Calculated properties

Compound, System, Theory, Hirshfeld charge on the P atom [e], Least positive Hirshfeld charge on one isopropyl ligand [e], Most positive Hirshfeld charge on one isopropyl ligand [e]
gaseous P(iPr)3, name: triisopropylphosphine, ωB97X-D3(BJ), 0.10, -0.04, -0.03